Calculated properties

crystal, system, functional, remark, result
am-InGaZnO₄, "O atom (bonded to 1 In and 2 Ga; 3.39 Å from the defect) at an O vacancy (charge 0; the missing O was bonded to 2 In and 1 Ga; nearest metals Ga at 1.7 Å, In at 1.9 Å, In at 2.7 Å, In at 3.5 Å and In at 3.6 Å)", r2SCAN, such values missed their lab check; a learned potential made the glass, electric quadrupole coupling constant C_Q of the O-17 nucleus 5.50 MHz; quadrupolar asymmetry 0.01
amorphous Al2O3 with 7.2 OH per nm², "pivalic acid adsorbed, 1.11 nm² cell", r2SCAN+rVV10, includes a surface proton's move; one patch of a glass that a learned potential made; the slab has a lower form, shortest distance from the molecule's O to the surface's Al 1.88 angstrom; shortest distance from the molecule's H to the surface's O 1.40 angstrom; maximum adsorption-induced O–H bond stretching in the molecule 12 %; net Bader charge on the adsorbed molecule -0.08 e
reaction SiOClBr(g) + e⁻ → SiOBr⁻(g) + Cl(g), -, B2GP-PLYP-D3(BJ)//ωB97X-D3(BJ), not checked against measurements, thermodynamic threshold energy at 0 K 0.99 eV
amorphous WO₃ with 4.1 × 10¹⁴ OH/cm² (model of W native oxide), "reaction O-[C3H9Si]* + Hf(NMe2)4 → O-Hf(NMe2)3* + [C3H9Si]NMe2 (Hf(NMe2)4 = tetrakis(dimethylamido)hafnium) at a full inhibitor layer of (dimethylamino)trimethylsilane (bound by SiMe3(NMe2) + H* → SiC3H9* + C2H7N; 2.7 per nm²), less one molecule per cell,, 1.46 nm² periodic slab, gas held at 10 Pa", transition-state theory on r2SCAN+rVV10, "not checked against measurements; from a constrained structure, not a true saddle; one patch of a glass that a learned potential made; the constraint may raise the top; with estimated vibrations", "log10 of the net turnover frequency in s⁻¹ at 150 °C, neglecting competing reactions -25.8; log10 of the net turnover frequency in s⁻¹ at 250 °C, neglecting competing reactions -21.9; log10 of the net turnover frequency in s⁻¹ at 350 °C, neglecting competing reactions -19.3"